{"formula": "HfTe2", "sg": "R-3m", "xc": "r²SCAN+rVV10", "magnetization M [μ_B/atom]": 0.0}
{"formula": "Sr3La5Mn4Ta4O24", "sg": "P1", "xc": "DFT-r2SCAN", "magnetization M [μ_B/atom]": 0.2}
{"formula": "K3Al2F9", "sg": "P6_3/m", "xc": "r²SCAN+rVV10", "magnetization M [μ_B/atom]": 0.0}
{"formula": "LiTcP", "sg": "P4/nmm", "xc": "DFT-PBEsol", "magnetization M [μ_B/atom]": 0.0}
{"formula": "KNaBi2Ti2O8", "sg": "P21", "xc": "r²SCAN+rVV10", "magnetization M [μ_B/atom]": 0.0}
{"formula": "MoO3", "sg": "P6_3", "xc": "DFT-r2SCAN", "magnetization M [μ_B/atom]": 0.0}
{"formula": "Y6Pd16Ga7", "sg": "Fm-3m", "xc": "DFT-r2SCAN", "magnetization M [μ_B/atom]": 0.0}
{"formula": "MnReO5", "sg": "I-4", "xc": "DFT-r2SCAN", "magnetization M [μ_B/atom]": 0.0}
{"formula": "Nd2MgSiO6", "sg": "R-3", "xc": "DFT-r2SCAN", "remark": "4f moments left out", "magnetization M [μ_B/atom]": 0.0}
{"formula": "HgMnTeO6", "sg": "P321", "xc": "r²SCAN+U", "magnetization M [μ_B/atom]": 0.3}
{"formula": "Ba2ScWO6", "sg": "Fm-3m", "xc": "DFT-r2SCAN", "remark": "the magnetic order is undecided", "magnetization M [μ_B/atom]": 0.0}
{"formula": "CdSi20As2", "sg": "P-3m1", "xc": "DFT-r2SCAN", "magnetization M [μ_B/atom]": 0.0}